Task: estimate the r²SCAN result for an interstitial P atom in dititanium nitride (P4_2/mnm) (most stable, P-for-N kick-out, P surrounded by 6 Ti, host N relaxed off lattice sites, reservoir P2(g)) (remark: not checked against measurements; the lowest interstitial has a host atom off its site, which may take a high barrier to reach; in the undisturbed crystal it would dissolve less, bind to vacancies more strongly and perhaps move faster).
Answer: solution energy without ZPE correction -0.37 eV and E_sol (with ZPE) -0.31 eV

Q: What does rev-vdW-DF2 give for solid CuGa2(C5H10O2)2(tBu)4 (C5H10O2 has SMILES CC(C)(C[O-])C[O-]) (P-1 molecular crystal, primitive cell of 3 formula units, disorder represented by an ordered model) (remark: this method missed its lab check on differences between like compounds; this functional's sublimation energies depend on the pseudopotentials)?
A: The electronic energy change on sublimation (no vibrational terms) is 143.5 kJ mol⁻¹, the Δ_subH at 298 K (approximated by static Δ_subE − 2RT) is 138.5 kJ mol⁻¹, the E(unrelaxed isolated molecule) − E(crystal per molecule) is 152.5 kJ mol⁻¹ and the energy change on relaxing an isolated molecule from its crystal geometry is -9.0 kJ mol⁻¹.

Task: estimate the PBEsol on r²SCAN+rVV10 geometries result for an unsupported 6-cation-layer Hf0.5Zr0.5O2 (110) slab cleaved from the tetragonal P42/nmc phase (indexing cell 3.6 × 3.6 × 5.2 Å, alternate-plane Hf/Zr order, substitution per face: 1 × (2 Cl for one O) per 26 Å²) (remark: not checked against measurements; the film left that phase as it relaxed, and what it became depends on the search; the bare film is only metastable).
Answer: reaction energy relative to the bare film per O replaced by 2 Cl, consuming HCl and releasing H2O (negative if favorable) -1.959 eV

Task: estimate the harmonic transition-state theory on RPBE//rev-vdW-DF2 result for the HCHO* → HCO* + H* step on the (0001) facet of Ru precovered with 2.9 TMM per nm² (1.02 nm² cell, tmm: trimethylenemethane) (remark: an adsorbed state may be short-lived).
Answer: log10 of the backward rate constant in site⁻¹ s⁻¹ at 300 °C and unit coverages 9.3